Computed values

r2SCAN+rVV10 gives ThCu2P2 [P-3m1] a density of 7.82 g/cm³, an energy above competing phases of 37 meV/atom and a cohesive energy of 5.21 eV/atom. r2SCAN gives BiRuSe [P21/c] a density of 10.15 g/cm³, an energy above competing phases of -39 meV/atom and a cohesive energy of 4.00 eV/atom. r2SCAN+rVV10 gives CsZnScS3 [Cmcm] a density of 3.82 g/cm³, an energy above competing phases of -18 meV/atom and a cohesive energy of 4.35 eV/atom. r2SCAN predicts that Hf5Sb3 [P63/mcm] has a density of 12.08 g/cm³, an energy above competing phases of 64 meV/atom, a cohesive energy of 5.42 eV/atom and a states at Fermi level of 0.89 per eV per atom. r2SCAN predicts that Pt8GaAlGe6 [Pm] has a density of 13.42 g/cm³, an energy above competing phases of -3 meV/atom and a cohesive energy of 5.29 eV/atom. r2SCAN predicts that Co3Ni2Cu [P4/mmm] has a density of 9.19 g/cm³, an energy above competing phases of 40 meV/atom, a cohesive energy of 4.54 eV/atom and a states at Fermi level of 0.73 per eV per atom. r2SCAN gives Lu2MgO4 [Fd-3m] a density of 7.70 g/cm³, an energy above competing phases of 135 meV/atom and a cohesive energy of 6.58 eV/atom. r2SCAN gives BaHfAs2 [R-3m] a density of 7.26 g/cm³, an energy above competing phases of -26 meV/atom, a cohesive energy of 4.81 eV/atom and a states at Fermi level of 0.12 per eV per atom. r2SCAN+rVV10 gives Th2InSb [Fm-3m] a density of 10.15 g/cm³, an energy above competing phases of 268 meV/atom, a cohesive energy of 5.02 eV/atom and a states at Fermi level of 1.29 per eV per atom. r2SCAN predicts that Ni3CuGa3Al [R3] has a density of 7.96 g/cm³, an energy above competing phases of 56 meV/atom, a cohesive energy of 4.12 eV/atom and a states at Fermi level of 0.21 per eV per atom. r2SCAN predicts that BaCaH4 [P21/m] has a density of 3.33 g/cm³, an energy above competing phases of 46 meV/atom and a cohesive energy of 2.85 eV/atom. As measured, CaO (Fm-3m) has a density of 3300 kg/m³ (cubic, 293 K) and a cohesive energy of 1062 kJ/mol, or 5.503 eV per atom (standard enthalpy of atomisation). r2SCAN+rVV10 predicts that rock-salt CaO [Fm-3m] has a density of 3.41 g/cm³, an energy above competing phases of -976 meV/atom and a cohesive energy of 5.81 eV/atom. r2SCAN+U predicts that Sr16Co7PdMo8O48 [P1] has a density of 5.77 g/cm³ and an energy above competing phases of 30 meV/atom. r2SCAN predicts that CaTi4Sn3O12 [R-3] has a density of 4.19 g/cm³, an energy above competing phases of 72 meV/atom and a cohesive energy of 5.94 eV/atom. r2SCAN predicts that cobalt(III) phosphate [Cmcm] (non-spin-polarized) has a density of 4.53 g/cm³ and a cohesive energy of 5.09 eV/atom. PBEsol predicts that Rb3Y18Sn4Se17 [C2/m] has a density of 5.58 g/cm³, an energy above competing phases of 15 meV/atom and a states at Fermi level of 0.28 per eV per atom. r2SCAN gives W6Re2PtC7 [R-3m] a density of 16.63 g/cm³, an energy above competing phases of 44 meV/atom, a cohesive energy of 7.76 eV/atom and a states at Fermi level of 0.23 per eV per atom. r2SCAN predicts that CuAlGeSiP4 [I-4] has a density of 3.45 g/cm³, an energy above competing phases of -1 meV/atom and a cohesive energy of 4.05 eV/atom. r2SCAN+rVV10 predicts that Sc4As2S3 [P-3m1] has a density of 3.72 g/cm³, an energy above competing phases of 107 meV/atom and a cohesive energy of 5.42 eV/atom. r2SCAN+rVV10 gives SrLaAsTe [R3m] a density of 5.39 g/cm³, an energy above competing phases of 73 meV/atom and a cohesive energy of 4.80 eV/atom. r2SCAN predicts that NaLi3V4O12 [C2] has a density of 2.97 g/cm³, an energy above competing phases of 7 meV/atom and a cohesive energy of 5.43 eV/atom. r2SCAN predicts that Ca9Ir [P-3m1] has a density of 2.28 g/cm³, an energy above competing phases of 131 meV/atom, a cohesive energy of 2.60 eV/atom and a states at Fermi level of 0.65 per eV per atom. r2SCAN gives In3Ga4Al5As12 [I-4] a density of 4.76 g/cm³, an energy above competing phases of 10 meV/atom and a cohesive energy of 3.45 eV/atom. rev-vdW-DF2 gives PtRhSe2Cl2 [P21/m] a density of 6.74 g/cm³, an energy above competing phases of 37 meV/atom and a states at Fermi level of 0.18 per eV per atom.